Task: estimate the rev-vdW-DF2 result for SiH2(NEt2)2 adsorbed on Ru(0001), with a full layer of H in fcc hollows (coverage 0.63 per nm², reacted: SiC8H23N2 (with H from the surface, on Ru)) (remark: not checked against measurements; other products may be lower).
Answer: reactive adsorption energy from the gas (negative if exothermic) -1.09 eV

Task: estimate the RPBE-D3//r2SCAN+rVV10 result for adsorbed HCl on unpassivated Si(100) with a p(2×2) buckled-dimer reconstruction (coverage 0.85 per nm², reacted: split into Cl (on Si) and H (on Si), 1 Cl-H bond opened) (remark: the same calculation in r2SCAN+rVV10 missed its lab check; other products may be lower).
Answer: reactive adsorption energy from the gas (negative if exothermic) -2.52 eV

Q: What does r2SCAN+rVV10 give for Al(NMe2)3 adsorbed on α-cristobalite SiO2(101) with 4.9 single silanols per nm² (coverage 0.61 per nm², reacted: AlC6H19N3 (with H from the surface, on O)) (remark: this method missed its lab check; counts from the monomer, though the vapour can be largely dimers; other products may be lower)?
A: The reactive adsorption energy from the gas (negative if exothermic) is -3.23 eV.

Q: What does ωB97M-V//r2SCAN+rVV10 give for clean monoclinic HfO2(-111) substrate after ClF3 adsorption (coverage 0.76 per nm², reacted: split into FCl (on O) and 2 × F (on Hf), 2 Cl-F bonds opened) (remark: not checked against measurements; other products may be lower)?
A: The reactive adsorption energy from the gas (negative if exothermic) is -3.93 eV.

Task: estimate the rev-vdW-DF2 result for SiCl4 adsorbed on bare Rh(111) (coverage 1.01 per nm², reacted: split into SiCl3 (on Rh) and Cl (on Rh), 1 Si-Cl bond opened) (remark: the same calculation in r2SCAN+rVV10 missed its lab check; other products may be lower).
Answer: reactive adsorption energy from the gas (negative if exothermic) -2.44 eV

Q: What does ωB97M-V//r2SCAN+rVV10 give for CF2 adsorbed on H-terminated Ge(100)-(2×1) with one H per dimer atom (coverage 0.78 per nm², reacted: CHF2 (with H from the surface, on Ge)) (remark: not checked against measurements; other products may be lower)?
A: The reactive adsorption energy from the gas (negative if exothermic) is -2.49 eV.

Q: What does rev-vdW-DF2 give for H2Se on clean Ir(111) (coverage 0.98 per nm², reacted: split into Se (on Ir) and 2 × H (on Ir), 2 Se-H bonds opened) (remark: the same calculation in r2SCAN+rVV10 missed its lab check; other products may be lower)?
A: The reactive adsorption energy from the gas (negative if exothermic) is -3.32 eV.

Q: What does r2SCAN+rVV10 give for PhSH adsorbed on bare Mo(110) (coverage 0.89 per nm², reacted: split into C6H5S (on Mo) and H (on Mo), 1 S-H bond opened) (remark: this method missed its lab check; other products may be lower)?
A: The reactive adsorption energy from the gas (negative if exothermic) is -5.68 eV.

Task: estimate the HSE06-D3//r2SCAN+rVV10 result for AlMe3 adsorbed on fluorinated α-Al2O3(0001), with 5.1 terminal F and 5.1 bridging F per nm² (coverage 0.73 per nm², reacted: split into AlC2H6 (on F) and CH3 (on Al), 1 Al-C bond opened) (remark: not checked against measurements; counts from the monomer, though the vapour can be largely dimers; other products may be lower).
Answer: reactive adsorption energy from the gas (negative if exothermic) -2.39 eV

Q: What does ωB97M-V//r2SCAN+rVV10 give for HCHO on Si0.5Ge0.5(100)-(2×1):H, one H on every dimer atom (coverage 0.82 per nm², reacted: CH3O (with H from the surface, on Si)) (remark: not checked against measurements; one random arrangement of the alloy; other products may be lower)?
A: The reactive adsorption energy from the gas (negative if exothermic) is -2.06 eV.

Task: estimate the HSE06-D3//r2SCAN+rVV10 result for SiH2Cl2 adsorbed on hydroxylated monoclinic ZrO2(-111), with 4.5 bridging OH per nm² (coverage 0.75 per nm², reacted: split into SiH2 (on O) and 2 × Cl (on Zr), 2 Si-Cl bonds opened) (remark: not checked against measurements; other products may be lower).
Answer: reactive adsorption energy from the gas (negative if exothermic) -2.20 eV